Within r2SCAN, F solute at the Σ17 (530)[001] symmetrical tilt GB in bcc W (solute coverage of one atom per 0.88 nm²) (remark: only its sign was checked against measurements; a lower, rearranged form isn't counted) is found to have a solute-induced change in the work of separation per solute atom in the Rice-Wang model, lowest-energy site on either fracture surface (negative = embrittling) of -4.00 eV and a segregation-induced change in ideal work of fracture per unit area, solute at its most stable site on either fracture surface of -0.73 J/m2.

Within r2SCAN, C on the Si site at the coincidence interface between tetragonal WSi2(110) and Ta-terminated TaN(0001) in the WC structure (A = 0.71 nm² per solute, coincidence lattice of 4:9 surface meshes, azimuthal rotation 0.2°, TaN strained by 3.1% and 2.3%) (remark: this method missed its lab check; an idealized interface, with no sites tried inside the TaN; the host has moments that may be an artifact; the conductor would break within itself first) is found to have a Rice-Wang change in cleavage work per impurity atom (negative when embrittling), impurity left on the WSi2 side of the cleaved interface of 0.85 eV and a ΔW_sep/A, solute on the WSi2 fracture surface of 0.19 J/m2.

N at the coincidence interface of Rh(111) with bcc Ta(110) (one solute atom per 0.75 nm², matched at 6:5 surface cells, rotated by 19.5°, Ta strained by -0.4% and -2.4%) was studied in r2SCAN (remark: this method missed its lab check; an idealized interface, with no sites tried inside the Ta; the host has moments that may be an artifact; the conductor would break within itself first), where its Rice-Wang embrittlement energy per solute atom, signed negative for embrittlers and positive for cohesion enhancers, solute ending up on the Ta fracture surface equals -1.12 eV and its solute-induced change in work of separation, with the solute on the Ta side after fracture equals -0.24 J/m2.

Within r2SCAN, Co_Si at the (011) twin boundary of MnP-type NiSi (solute coverage of one atom per 0.66 nm²) (remark: not checked against measurements) is found to have a solute-induced change in the work of separation per solute atom in the Rice-Wang model, lowest-energy site on either fracture surface (negative = embrittling) of -0.13 eV, a segregation-induced change in ideal work of fracture per unit area, solute at its most stable site on either fracture surface of -0.03 J/m2 and a FS segregation energy of the solute from a substitutional site in bulk NiSi, minimum-energy site on either fracture surface (negative = bound) of 0.00 eV.

Co segregated at the Σ3 (111)[1-10] symmetric tilt grain boundary in fcc Ir (solute coverage of one atom per 0.77 nm²) was studied in RPBE (remark: only its sign in r2SCAN was checked against measurements), where its Rice-Wang strengthening energy per solute atom (positive = strengthening, negative = embrittling), solute left at its as-cleaved site equals 0.18 eV.

Within PBEsol, Mo on Al sites at the (211) twin boundary in θ-CuAl2 (solute coverage of one atom per 0.74 nm²) (remark: not checked against measurements) is found to have a solute-induced change in the work of separation per solute atom in the Rice-Wang model, lowest-energy site on either fracture surface (negative = embrittling) of 0.68 eV.

Within PBEsol, the (21-31) twin boundary in hcp Ru with F solute (solute coverage of one atom per 0.93 nm²) (remark: only its sign in r2SCAN was checked against measurements) is found to have a solute-induced change in the work of separation per solute atom in the Rice-Wang model, lowest-energy site on either fracture surface (negative = embrittling) of -3.64 eV.

Within PBEsol, cobalt segregated at the Ir(111)∥TiN(001) coincidence interface (A = 1.02 nm² per solute, coincidence lattice of 16:11 surface meshes, azimuthal rotation 4.3°, TiN strained by 3.6% and 0.3%) (remark: the same calculation in r2SCAN missed its lab check; an idealized interface, with no sites tried inside the TiN) is found to have a Rice-Wang change in cleavage work per impurity atom (negative when embrittling), impurity left on the TiN side of the cleaved interface of 2.97 eV.

Mn substituting for Ni at the Σ5 (210)[001] symmetric tilt grain boundary in NiAl with the CsCl structure (solute coverage of one atom per 0.73 nm²) was studied in r2SCAN (remark: not checked against measurements; the host has moments that may be an artifact), where its solute-induced change in the work of separation per solute atom in the Rice-Wang model, lowest-energy site on either fracture surface (negative = embrittling) equals -0.90 eV, its segregation-induced change in ideal work of fracture per unit area, solute at its most stable site on either fracture surface equals -0.20 J/m2 and its FS segregation energy of the solute from a substitutional site in bulk NiAl, minimum-energy site on either fracture surface (negative = bound) equals -1.44 eV.

interfacial Ni in the Rh(111)/N-TiN(111) coincidence interface (N-terminated TiN) (A = 1.00 nm² per solute, coincidence lattice of 16:13 surface meshes, azimuthal rotation 13.9°, TiN strained by -0.4% and -0.4%) was studied in PBEsol (remark: the same calculation in r2SCAN missed its lab check; an idealized interface, with no sites tried inside the TiN), where its Rice-Wang change in cleavage work per impurity atom (negative when embrittling), impurity left on the TiN side of the cleaved interface equals 0.01 eV.

Within PBEsol, F at the Cu/TaN coincidence phase boundary, (111) plane of Cu against the N-terminated (0001) plane of WC-type TaN (A = 0.66 nm² per solute, coincidence lattice of 4:3 surface meshes, azimuthal rotation 30°, TaN strained by -0.6% and -0.6%) (remark: the same calculation in r2SCAN missed its lab check; an idealized interface, with no sites tried inside the TaN; the fracture surfaces are metastable) is found to have a Rice-Wang embrittlement energy per solute atom, signed negative for embrittlers and positive for cohesion enhancers, solute ending up on the Cu fracture surface of -1.86 eV.

Within PBEsol, Co substituting for Al at the Σ5 (210)[001] symmetric tilt grain boundary in RuAl with the CsCl structure (solute coverage of one atom per 1.19 nm²) (remark: not checked against measurements) is found to have a solute-induced change in the work of separation per solute atom in the Rice-Wang model, lowest-energy site on either fracture surface (negative = embrittling) of 0.29 eV.

Mn substituting for Mo at the coincidence interface of tetragonal MoSi2(110) with Ti(0001) (one solute atom per 0.71 nm², matched at 4:9 surface cells, rotated by 0.1°, Ti strained by 2.8% and 2.5%) was studied in r2SCAN (remark: this method missed its lab check; an idealized interface, with no sites tried inside the Ti; the conductor would break within itself first), where its Rice-Wang change in cleavage work per impurity atom (negative when embrittling), impurity left on the MoSi2 side of the cleaved interface equals -0.57 eV and its ΔW_sep/A, solute on the MoSi2 fracture surface equals -0.13 J/m2.

Cl at the coincidence interface of Cu(111) with two sheets of 2H-MoS2 (A = 1.04 nm² per solute, coincidence lattice of 19:12 surface meshes, azimuthal rotation 6.6°, MoS2 strained by -0.2% and -0.2%) was studied in RPBE+D4 (remark: the same calculation in r2SCAN missed its lab check; an idealized interface, with no sites tried inside the MoS2; includes a transfer of charge that parted faces wouldn't have), where its Rice-Wang change in cleavage work per impurity atom (negative when embrittling), impurity left on the MoS2 side of the cleaved interface equals -0.14 eV.

W at the Σ19 (331)[1-10] symmetric tilt grain boundary in fcc Cu (one solute atom per 1.11 nm²) was studied in r2SCAN (remark: only its sign was checked against measurements), where its solute-induced change in the work of separation per solute atom in the Rice-Wang model, lowest-energy site on either fracture surface (negative = embrittling) equals 0.20 eV and its segregation-induced change in ideal work of fracture per unit area, solute at its most stable site on either fracture surface equals 0.03 J/m2.

Within r2SCAN+rVV10, W at the coincidence interface of Cu(111) with two sheets of graphene (one solute atom per 0.66 nm², matched at 12:13 surface cells, rotated by 16.1°, graphene strained by -1.5% and -1.5%) (remark: the same calculation in r2SCAN missed its lab check; an idealized interface, with no sites tried inside the graphene) is found to have a Rice-Wang embrittlement energy per solute atom, signed negative for embrittlers and positive for cohesion enhancers, solute ending up on the Cu fracture surface of 0.00 eV and a solute-induced change in work of separation, with the solute on the Cu side after fracture of 0.00 J/m2.

Cr at the Σ5 (210)[001] symmetric tilt grain boundary in bcc Mo (one solute atom per 0.89 nm²) was studied in r2SCAN (remark: only its sign was checked against measurements; the fracture surfaces are metastable), where its Rice-Wang strengthening energy per solute atom (positive = strengthening, negative = embrittling), solute left at its as-cleaved site equals -0.43 eV and its ΔW_sep per unit area, no solute redistribution after cleavage equals -0.08 J/m2.

Ta at the Mo/β-Si3N4 coincidence phase boundary, (110) plane of Mo against (0001) plane of β-Si3N4 (A = 1.05 nm² per solute, coincidence lattice of 15:2 surface meshes, azimuthal rotation 19.5°, Si3N4 strained by 3.6% and 1.5%) was studied in r2SCAN (remark: this method missed its lab check; an idealized interface, with no sites tried inside the Si3N4; the fracture surfaces are metastable; the parted face has a broken bond, near which the guest sits; includes a transfer of charge that parted faces wouldn't have), where its Rice-Wang change in cleavage work per impurity atom (negative when embrittling), impurity left on the Si3N4 side of the cleaved interface equals -0.55 eV and its ΔW_sep/A, solute on the Si3N4 fracture surface equals -0.08 J/m2.

Au solute at the CSL-matched Mo(110)‖Ru(0001) interface (solute coverage 1 atom per 1.05 nm², 15:16 coincidence cell, 24.7° rotation, Ru strained 3% and 0.9%) was studied in PBEsol (remark: the same calculation in r2SCAN missed its lab check; an idealized interface, with no sites tried inside the Ru), where its Rice-Wang embrittlement energy per solute atom, signed negative for embrittlers and positive for cohesion enhancers, solute ending up on the Mo fracture surface equals -0.82 eV.

interfacial V in the Mo(110)/Ti-TiN(111) coincidence interface (Ti-terminated TiN) (A = 0.98 nm² per solute, coincidence lattice of 14:13 surface meshes, azimuthal rotation 0.8°, TiN strained by 0.2% and -2.7%) was studied in r2SCAN (remark: this method missed its lab check; an idealized interface, with no sites tried inside the TiN), where its Rice-Wang embrittlement energy per solute atom, signed negative for embrittlers and positive for cohesion enhancers, solute ending up on the Mo fracture surface equals -0.14 eV and its solute-induced change in work of separation, with the solute on the Mo side after fracture equals -0.02 J/m2.

Within PBEsol, Sn segregated at the Σ3 (111)[1-10] symmetric tilt grain boundary in fcc Rh (solute coverage of one atom per 0.75 nm²) (remark: only its sign in r2SCAN was checked against measurements) is found to have a solute-induced change in the work of separation per solute atom in the Rice-Wang model, lowest-energy site on either fracture surface (negative = embrittling) of -1.41 eV.

Within RPBE, Ti substituting for Mo at the coincidence interface of tetragonal MoSi2(110) with Si-terminated 3C-SiC(111) (A = 0.71 nm² per solute, coincidence lattice of 4:9 surface meshes, azimuthal rotation 0.1°, SiC strained by -2% and -2.3%) (remark: the same calculation in r2SCAN missed its lab check; an idealized interface, with no sites tried inside the SiC) is found to have a Rice-Wang change in cleavage work per impurity atom (negative when embrittling), impurity left on the MoSi2 side of the cleaved interface of 0.04 eV.

Within PBEsol, the Σ3 (111)[1-10] symmetric tilt CSL boundary in CsCl-type RhAl with Al substituted by Zr (solute coverage of one atom per 0.61 nm²) (remark: not checked against measurements; the fracture surfaces are metastable) is found to have a solute-induced change in the work of separation per solute atom in the Rice-Wang model, lowest-energy site on either fracture surface (negative = embrittling) of -0.65 eV.

Mn at the coincidence-lattice interface between Ir(111) and Si-terminated 3C-SiC(111) (A = 0.77 nm² per solute, coincidence lattice of 4:3 surface meshes, azimuthal rotation 30°, SiC strained by 1.9% and 1.9%) was studied in RPBE (remark: the same calculation in r2SCAN missed its lab check; an idealized interface, with no sites tried inside the SiC; the conductor would break within itself first; includes a transfer of charge that parted faces wouldn't have), where its Rice-Wang change in cleavage work per impurity atom (negative when embrittling), impurity left on the SiC side of the cleaved interface equals 0.87 eV.

Within PBEsol, interfacial B in the Cu(111)/Ti-TiN(111) coincidence interface (Ti-terminated TiN) (A = 0.66 nm² per solute, coincidence lattice of 4:3 surface meshes, azimuthal rotation 30°, TiN strained by -2.4% and -2.4%) (remark: the same calculation in r2SCAN missed its lab check; an idealized interface, with no sites tried inside the TiN; the conductor would break within itself first) is found to have a Rice-Wang embrittlement energy per solute atom, signed negative for embrittlers and positive for cohesion enhancers, solute ending up on the Cu fracture surface of 0.94 eV.

Within PBEsol, Re at the coincidence-lattice interface between Cu(111) and Si-terminated 3C-SiC(111) (A = 0.72 nm² per solute, coincidence lattice of 13:9 surface meshes, azimuthal rotation 13.9°, SiC strained by -1.4% and -1.4%) (remark: the same calculation in r2SCAN missed its lab check; an idealized interface, with no sites tried inside the SiC; the conductor would break within itself first) is found to have a Rice-Wang embrittlement energy per solute atom, signed negative for embrittlers and positive for cohesion enhancers, solute ending up on the Cu fracture surface of 1.10 eV.

Within RPBE, the interfacial carbon interstitial in coincidence-matched C54-TiSi2(001)/TiN(111) with the TiN slab terminated by N (1 solute atom/1.38 nm², supercell matching 7:19 surface cells, rotation θ = 4.2°, ε(TiN) = -3.1%, -3.6%, with a < b < c) (remark: the same calculation in r2SCAN missed its lab check; an idealized interface, with no sites tried inside the TiN; may depend strongly on the coverage; the host has moments that may be an artifact; the conductor would break within itself first; the fracture surfaces are metastable) is found to have a Rice-Wang change in cleavage work per impurity atom (negative when embrittling), impurity left on the TiN side of the cleaved interface of -0.54 eV.

Co substituting for Si at the coincidence interface of tetragonal MoSi2(110) with β-Si3N4(0001) (A = 0.53 nm² per solute, coincidence lattice of 3:1 surface meshes, azimuthal rotation 29.9°, Si3N4 strained by 3.1% and 2.8%) was studied in RPBE (remark: the same calculation in r2SCAN missed its lab check; an idealized interface, with no sites tried inside the Si3N4; the fracture surfaces are metastable), where its Rice-Wang change in cleavage work per impurity atom (negative when embrittling), impurity left on the MoSi2 side of the cleaved interface equals -0.43 eV.

Within rev-vdW-DF2, Zn substituting for Al at the coincidence interface of Al-terminated θ-CuAl2(001) with two sheets of graphene (one solute atom per 1.08 nm², matched at 3:20 surface cells, rotated by 15°, graphene strained by 3.5% and -0.4%) (remark: the same calculation in r2SCAN missed its lab check; an idealized interface, with no sites tried inside the graphene) is found to have a Rice-Wang change in cleavage work per impurity atom (negative when embrittling), impurity left on the CuAl2 side of the cleaved interface of -0.02 eV.

tantalum substituted for titanium at the (113) twin boundary in C54-structured TiSi2 (1 solute atom per 0.72 nm², axes chosen with a < b < c) was studied in PBEsol (remark: not checked against measurements; the fracture surfaces are metastable), where its solute-induced change in the work of separation per solute atom in the Rice-Wang model, lowest-energy site on either fracture surface (negative = embrittling) equals -0.12 eV.

ruthenium substituting for aluminum at the coincidence interface of NiAl(110) with body-centered cubic tantalum (110) (solute coverage 1 atom per 0.70 nm², 2:3 coincidence cell, 0° rotation, Ta strained 0.1% and 0.1%) was studied in PBEsol (remark: the same calculation in r2SCAN missed its lab check; an idealized interface, with no sites tried inside the Ta; the conductor would break within itself first), where its Rice-Wang change in cleavage work per impurity atom (negative when embrittling), impurity left on the NiAl side of the cleaved interface equals 1.02 eV.

Within r2SCAN, W_Si at the Σ9 (221)[1-10] STGB in fluorite-structured CoSi2 (solute coverage of one atom per 1.27 nm²) (remark: not checked against measurements) is found to have a Rice-Wang strengthening energy per solute atom (positive = strengthening, negative = embrittling), solute left at its as-cleaved site of 1.69 eV, a ΔW_sep per unit area, no solute redistribution after cleavage of 0.21 J/m2 and a surface segregation energy from a substitutional site in bulk CoSi2, solute left at its as-cleaved site (negative if bound) of 0.83 eV.